zinc-blende CdTe (space group F-43m); rSCAN (remark: doubtful: it includes the strain energy of another functional's geometry); formation energy from the elements: -0.55 eV per atom; vs lab value: formation enthalpy -92.5 kJ/mol (single crystal, 298 K)
TaNbC (11-20) (space group P3m1), 6.2 Å thin film; PBE (remark: doubtful: it includes the strain energy of another functional's geometry); E_surf: 3.47 J m⁻²
Mo2S3Se (space group Pmm2), neutral S vacancy (site 2 of 3), 24-atom cell, from the pure elements; MACE-MPA-0+D3(BJ) (machine-learned potential); E_f: 3.01 eV
MgZnSe2 (space group P3m1), (11-20) surface, 6.2 Å film; PBE; E_vac − E_VBM: 5.89 eV
CuZnSe2 (space group R3m), (11-20) surface, 7.8 Å film; MACE-MPA-0 (machine-learned potential); E_surf: 0.34 J m⁻²
Pt2GeSi (space group P2_1); PET-MAD-S 1.6 (machine-learned potential) (remark: doubtful); K_0: 175 GPa
CoNiCdGe (space group P4mm), (110) surface, 4.0 Å film; PBEsol; E_surf: 1.36 J m⁻²
In2Ga2Se3Te (space group P3m1), Sb_{Te} center, 1 of 4 replaced; PBEsol+D3(BJ); calculated HOMO-LUMO energy gap ΔE_HL: 0.000 eV
W2S3Se (space group P21/m), sheet, 1 layer; HSEsol (remark: doubtful); CBM depth below vacuum: 3.33 eV
NbMo3S8 (space group Pmm2), Sb_{S} center (site 1 of 4), 1 of 16 replaced; LDA; density of states N(E) averaged over approximately E_F ± 0.4 eV: 0.277 states/eV per atom
CdZnTe2 (11-20) (space group P3m1), 6.6 Å thin film; PBE0@PBE; calculated lowest direct band-gap energy E_dir: 3.375 eV
InBi (space group P4/nmm), (100) surface, 9.8 Å film; WC (remark: doubtful: it includes the strain energy of another functional's geometry); E_surf: 0.49 J m⁻²